Calculated properties

Crystal & System & Functional & Remark & Result \\
\hline
ferroelectric orthorhombic hafnium oxide & Si atom occupying a Hf lattice site (Si$_{Hf}$), net spin 1 μB at charge -1 and 0 μB at charge -2 & HISS & - & offset ΔQ of the potential energy curve minima for charge states -1 and -2 2.47 amu^½ Å; maximum atomic displacement between charge states -1 and -2 0.17 Å \\
unsaturated Ga bond with As_2O back-bonds near the interface of Al$_2$O$_3$ on cation-terminated In$_{0.5}$Ga$_{0.5}$As(001) & 0.5 Å into the In0.5Ga0.5As from interface 2, the lower cation-terminated (001) face of In0.5Ga0.5As against Al2O3, total charge 0, reaction: Ga-H + NH3 → Ga-NH2 + H2 & RPBE & one path at one site in one model; not checked against measurements & barrier for the forward reaction 1.29 eV; activation energy for the reverse reaction, E$_a$,r 1.20 eV; reaction energy 0.09 eV \\